DFT results

crystal & space group & system & method & remark & result \\
\hline
Ni adatom on Al-terminated D513 Ni2Al3(10-10) & - & most stable termination, unreconstructed & PBEsol + transition-state theory with r2SCAN vibrations & the same calculation in r2SCAN missed its lab check on pure metals' adatoms; a lower form of the defect may exist & log10 of the surface-defect hopping diffusivity in cm²/s at 300 °C, parallel to [010] -11.4; log10 of the surface mass-transport diffusivity δD (cm³/s) at 100 °C along [010], stoichiometric crystal -38.6; log10 of the surface mass-transport diffusivity δD (cm³/s) at 300 °C along [010], stoichiometric crystal -28.2; log10 of the surface mass-transport diffusivity δD (cm³/s) at 400 °C along [010], stoichiometric crystal -25.3 \\
Ti adatom on Al-terminated L10 TiAl(001) & - & most stable termination, unreconstructed & RPBE + transition-state theory with r2SCAN vibrations & the same calculation in r2SCAN missed its lab check on pure metals' adatoms; its lowest form is Ti on Al's site plus Al adatom; uses lower magnetic states in which it wasn't relaxed & log10 of the single-defect diffusivity in cm² s⁻¹ at 300 °C -16.2; log10 of the surface diffusion coefficient for mass transport times layer thickness, δD_s in cm³/s, at 100 °C for the stoichiometric crystal -37.0; log10 of the surface diffusion coefficient for mass transport times layer thickness, δD_s in cm³/s, at 300 °C for the stoichiometric crystal -27.4; log10 of the surface diffusion coefficient for mass transport times layer thickness, δD_s in cm³/s, at 400 °C for the stoichiometric crystal -24.8 \\
Si vacancy on Si-terminated fluorite NiSi2(311) & - & most stable termination, unreconstructed & PBEsol + transition-state theory with r2SCAN vibrations & the same calculation in r2SCAN missed its lab check on pure metals' adatoms; a lower form of the defect may exist; this ideal face wouldn't be stable in equilibrium & base-10 logarithm of the defect diffusion coefficient (cm²/s) across [0-11] at 300 °C -12.6 \\
NbSi$_{2}$ (niobium disilicide) & P6$_{2}$22 & point defect V$_{Nb}$ & r2SCAN + transition-state theory with r2SCAN vibrations & this method missed its lab check on diffusion in compounds; a lower path may exist & log10(D$_{defect}$,c / cm² s⁻¹) at 300 °C -41.6 \\
adsorbed atomic Ca on the Al-terminated surface of (112)-oriented I4/mmm Al$_{4}$Ca & - & most stable termination, unreconstructed & RPBE + transition-state theory with r2SCAN vibrations & the same calculation in r2SCAN missed its lab check on pure metals' adatoms & log10 of the surface-defect hopping diffusivity in cm²/s at 300 °C, parallel to [-110] -7.5; log10 of the surface mass-transport diffusivity δD (cm³/s) at 100 °C along [-110], stoichiometric crystal -30.5; log10 of the surface mass-transport diffusivity δD (cm³/s) at 300 °C along [-110], stoichiometric crystal -22.7; log10 of the surface mass-transport diffusivity δD (cm³/s) at 400 °C along [-110], stoichiometric crystal -20.5 \\
aluminum vacancy on the (001)-oriented surface of C2/m-structured CuAl terminated by both Al and Cu atoms & - & ideally truncated crystal, lowest-energy surface termination, cell angle beta of 125 degrees & PBEsol + transition-state theory with r2SCAN vibrations & the same calculation in r2SCAN missed its lab check on pure metals' adatoms; its lowest form is Cu vacancy plus Cu on Al's site & log10 of the surface-defect hopping diffusivity in cm²/s at 300 °C, parallel to [0-10] -10.3; log10 of the surface mass-transport diffusivity δD (cm³/s) at 100 °C along [0-10], stoichiometric crystal -34.4; log10 of the surface mass-transport diffusivity δD (cm³/s) at 300 °C along [0-10], stoichiometric crystal -25.6; log10 of the surface mass-transport diffusivity δD (cm³/s) at 400 °C along [0-10], stoichiometric crystal -23.2 \\
Al3Li & Pm-3m & Li on Al's site paired with one Al vacancy & RPBE + transition-state theory with r2SCAN vibrations & the same calculation in r2SCAN missed its lab check on diffusion in compounds & base-10 logarithm of the defect diffusivity in cm²/s at 300 °C -7.9 \\
IrSi (iridium monosilicide) & Pnma & Si_Ir–V_Ir defect complex & r2SCAN + transition-state theory with r2SCAN vibrations & this method missed its lab check on diffusion in compounds; the perfect crystal would probably distort at 0 K; a lower path may exist; the crystal distorts easily, so it may depend on the cell & log10(D$_{defect}$,c / cm² s⁻¹) at 300 °C -29.4 \\
the Al vacancy on Al-terminated D022 Al3Ta(101) & - & ideal cut, lowest-energy termination & PBEsol + transition-state theory with r2SCAN vibrations & the same calculation in r2SCAN missed its lab check on pure metals' adatoms; this ideal face wouldn't be stable in equilibrium & log10 of the surface-defect hopping diffusivity in cm²/s at 300 °C, parallel to [010] -9.3; log10 of the surface mass-transport diffusivity δD (cm³/s) at 100 °C along [010], stoichiometric crystal -26.5; log10 of the surface mass-transport diffusivity δD (cm³/s) at 300 °C along [010], stoichiometric crystal -21.1; log10 of the surface mass-transport diffusivity δD (cm³/s) at 400 °C along [010], stoichiometric crystal -19.6 \\
ScSi (scandium monosilicide) & Cmcm & point defect V$_{Si}$ & PBEsol + transition-state theory with r2SCAN vibrations & the same calculation in r2SCAN missed its lab check on diffusion in compounds & log10(D$_{defect}$,c / cm² s⁻¹) at 300 °C -7.4 \\
TiSi$_{2}$ (titanium disilicide) & Fddd & point defect V$_{Si}$, a < b < c axis setting & r2SCAN + transition-state theory with r2SCAN vibrations & this method missed its lab check on diffusion in compounds & log10(D$_{defect}$,c / cm² s⁻¹) at 300 °C -8.7 \\
Ru2Al3 & I4/mmm & Al vacancy & RPBE + transition-state theory with r2SCAN vibrations & the same calculation in r2SCAN missed its lab check on diffusion in compounds; uses lower magnetic states in which it wasn't relaxed & lg D of the defect itself, ⊥ c, 300 °C, D in cm² s⁻¹ -9.2 \\
atomic Pd(ads) on the Pd/Si-terminated (11-21) plane of Fe$_{2}$P-type Pd$_{2}$Si & - & outermost atoms shifted to the lowest-energy configuration found without enlarging the as-cut cell & RPBE + transition-state theory with r2SCAN vibrations & the same calculation in r2SCAN missed its lab check on pure metals' adatoms; the vibrations may not be converged with the k-points; the crystal distorts easily, so it may depend on the cell; may be far off, as the crystal is nearly unstable; the path runs obliquely to this direction & base-10 logarithm of the defect diffusion coefficient (cm²/s) across [11-2] at 300 °C -7.0; lg(δD) for surface mass transport, δD in cm³/s, T = 100 °C, across [11-2], stoichiometric crystal -25.8; lg(δD) for surface mass transport, δD in cm³/s, T = 300 °C, across [11-2], stoichiometric crystal -19.8; lg(δD) for surface mass transport, δD in cm³/s, T = 400 °C, across [11-2], stoichiometric crystal -18.1 \\
Rh surface vacancy on Rh/Si-terminated B20-RhSi(100) & - & most stable termination, unreconstructed & r2SCAN + transition-state theory with r2SCAN vibrations & this method missed its lab check on pure metals' adatoms & log10 defect diff. coeff. (cm²/s) at 300 °C (slower of two orthogonal in-plane axes) -21.2; log10 of the smaller surface mass-transport diffusivity δD (cm³/s) of two orthogonal in-plane directions, at 100 °C for a crystal of stoichiometric composition -53.7; log10 of the smaller surface mass-transport diffusivity δD (cm³/s) of two orthogonal in-plane directions, at 300 °C for a crystal of stoichiometric composition -37.9; log10 of the smaller surface mass-transport diffusivity δD (cm³/s) of two orthogonal in-plane directions, at 400 °C for a crystal of stoichiometric composition -33.5 \\
TiSi (titanium monosilicide) & Pnma & V_Ti–V_Si complex & RPBE + transition-state theory with r2SCAN vibrations & the same calculation in r2SCAN missed its lab check on diffusion in compounds & log10(D$_{defect}$,c / cm² s⁻¹) at 300 °C -17.5 \\
W (tungsten) & Im-3m & point defect V$_{W}$ & PBEsol + transition-state theory with r2SCAN vibrations & the same calculation in r2SCAN missed its lab check on diffusion in compounds, but not in pure metals & base-10 logarithm of the defect diffusivity in cm²/s at 300 °C -16.7 \\